Simulation summary

optB88-vdW//rev-vdW-DF2 predicts that HCOOH* → COOH* + H* on Rh(211) at a MeCp precoverage of 1.7 nm⁻² (1.78 nm² cell) (remark: the same calculation in rev-vdW-DF2 missed its lab check on clean surfaces' barriers; the layer has a lower arrangement that the search missed; no saddle, as the path falls straight to the products) has a peak energy of the proposed reaction pathway with respect to the adsorbed reactant of 0.15 eV and an E_max(proposed path) − E(separately adsorbed products) of 0.82 eV.
r2SCAN+rVV10//rev-vdW-DF2 gives the reaction MoO2Cl2* → MoOCl2* + O* on Mo(321) precovered with 12.6 NH per nm² (1.11 nm² cell) (remark: the same calculation in rev-vdW-DF2 missed its lab check on clean surfaces' barriers; a bond is so stretched that an adsorbate may be little more than its pieces; it may split as it lands; the barrier may be far too high, as the path may not begin at the reactant's lowest pose; the layer rearranges into a higher form than its reference, and a lower one may exist; the barrier may be far too high, as the top wasn't joined to the reactant; no saddle, as the path falls straight to the products) a peak energy of the proposed reaction pathway with respect to the adsorbed reactant of 0.65 eV.
r2SCAN+rVV10//rev-vdW-DF2 predicts that CH3CHCH* → CH3CCH* + H* on Si/Ti-terminated Ti5Si3(0001) (remark: the same calculation in rev-vdW-DF2 missed its lab check; run without spin, with rev-vdW-DF2's change with spin added; the program warned about an electronic state; no saddle, as the path falls straight to the products; the top lies below the separated reactants or products) has a peak energy of the proposed reaction pathway with respect to the adsorbed reactant of -0.03 eV.
RPBE//rev-vdW-DF2 predicts that the reaction Al(CH3)3* → Al(CH3)2* + CH3* on Ru(0001) precovered with 11.8 F per nm² (1.02 nm² cell) (remark: it may split as it lands; no saddle, as the path falls straight to the products; the reactant is unbound in this method, so this means little; the top lies below the separated reactants or products) has a peak energy of the proposed reaction pathway with respect to the adsorbed reactant of -0.83 eV.
RPBE//rev-vdW-DF2 gives the reaction HfCp(NH)Cl* → Hf(HCl)CpN* on Hf/N-terminated HfN(100) (remark: probably too high; no saddle, and the path may rise further; a reactant or product has no intact minimum) a peak energy of the proposed reaction pathway with respect to the adsorbed reactant of 3.73 eV.
rev-vdW-DF2 predicts that SiH2I2* → SiH2I* + I* on Si-terminated CoSi2(111) with 4.0 Cp nm⁻² preadsorbed (1.49 nm² cell) (remark: this method missed its lab check on clean surfaces' barriers; the layer has a lower arrangement that the search missed; a lower path may have been missed; no saddle, and the path may rise further) has a peak energy of the proposed reaction pathway with respect to the adsorbed reactant of 1.35 eV and a barrier along the proposed path, relative to the gas-phase reactant of 0.80 eV.